Simulation summary

Crystal	Space group	Case	Method	Remark	Result
Cu₅Ge	C2/m, No. 12	-	r²SCAN	-	volume 12.0 Å³/atom
AgCuF₆	R3̄, No. 148	-	r²SCAN	-	lowest optical phonon at the zone centre (negative if imaginary) 132.7 cm⁻¹
Mg₂Mo₃O₈	P6₃mc, No. 186	Ga at the Mo position, 1 in 6	PBEsol+DMFT	doubtful: a label or description may not fit the structure that was computed	largest lasting moment of a d shell in the paramagnet 0.308 μB; largest instantaneous moment of a d shell 1.586 μB
CoNi₇Ge₄	Pm, No. 6	Cu at the Ni position (site 2 of 7), 1 in 14	r²SCAN+rVV10	-	substitution energy 0.68 eV
Cu2Zn3	Fdd2	(100) surface, 8.7 Å film	r²SCAN	-	mean distance to the nearest neighbour 2.476 Å; distance between the film's outermost nuclei 7.091 Å; shortest distance between two atoms 2.464 Å
ordered Ga₀.₅Al₀.₅P₀.₆₂₅As₀.₃₇₅	Pmm2, No. 25	neutral antisite P on the Ga sublattice (site 2 of 4), 32-atom cell, from the pure elements	r²SCAN	-	formation energy 2.87 eV
ordered In₀.₅Ga₀.₅S₀.₅Se₀.₅(100)	Pmn2₁, No. 31	11.7 Å film	r²SCAN	-	ionization energy 5.76 eV
Sc₄Ge₂O	I4/mmm, No. 139	-	PBEsol	without LO-TO splitting	highest zone-center phonon frequency 594 cm-1
La₂Co₃NiSi₄	P4̄m2, No. 115	neutral antisite Ni on the Co sublattice (site 1 of 3), 30-atom cell	r²SCAN+rVV10	-	density of states within about 0.4 eV of the Fermi level 0.578 states/eV per atom; spin polarisation near the Fermi level 13.43 %; net spin moment of the cell 8.999 μB; largest spin moment on one atom 1.222 μB
Ca₄Mg₃CoS₈	Fmm2, No. 42	-	r²SCAN	-	formation energy -1.73 eV/atom
Sc₂Co₃Al	-	(101̄0)-oriented film, about 9 Å thick (on the ordered crystal's own axes), with Ir for the outermost Co	PBEsol	-	calculated band gap 0.00 eV
BaPbCu₂Te₄	Imma, No. 74	-	OFR2	-	calculated band gap 0.00 eV
ordered Rb₀.₅K₀.₅SrI₃	R3, No. 146	-	DD-RSH-CAM	-	calculated widest gap near the Fermi level 6.492 eV; calculated gap between filled and empty levels 6.492 eV
LaSe₂(001)	P2₁/c, No. 14	16.8 Å film	HSE06	-	calculated smallest direct gap 1.600 eV
ScHfPd₄Pt₂	P4̄m2, No. 115	-	r²SCAN	-	volume 15.8 Å³/atom
Y₃AlSe₂	-	(001)-oriented film, about 13 Å thick (on the ordered crystal's own axes), with Lu for the outermost Y	PBEsol	-	density of states within about 0.2 eV of the Fermi level 0.246 states/eV per atom